[HSE06 hybrid DFT] C10H10Cl2N2O2 (P21): calculated band gap E_g = 3.13 eV
[HSE06 hybrid DFT] KInO (C2/m): calculated band gap E_g = 0.87 eV
[r2SCAN meta-GGA] ZrTa2Ir2Ga2 (R-3m): calculated band gap E_g = 0.00 eV
[HSE06 hybrid DFT] MgTaNbO6 (P21212): calculated band gap E_g = 5.34 eV
[r2SCAN meta-GGA] SrRuVO6 (P3): calculated band gap E_g = 1.29 eV
[HSE06 hybrid DFT] Li2PdTeO6 (R3): calculated band gap E_g = 3.69 eV
[HSE06 hybrid DFT] RbErZnS3 (Cmcm) (remark: 4f levels left out): calculated band gap E_g = 3.65 eV
[r2SCAN meta-GGA] D03 V3Al: calculated band gap E_g = 0.39 eV; vs experiment: V3Al (phase not stated): band gap 0 eV (a metal, no gap)
[r2SCAN meta-GGA] CsKNp2O7 (P4/mmm): calculated band gap E_g = 1.73 eV
[r2SCAN meta-GGA] Ca3MgAg8 (R3m): calculated band gap E_g = 0.00 eV
[HSE06 hybrid DFT] K3Sm2DyS6 (C2/m) (remark: 4f levels left out): calculated band gap E_g = 3.16 eV
[r2SCAN meta-GGA] MoPt14Cu (P4/mmm): calculated band gap E_g = 0.00 eV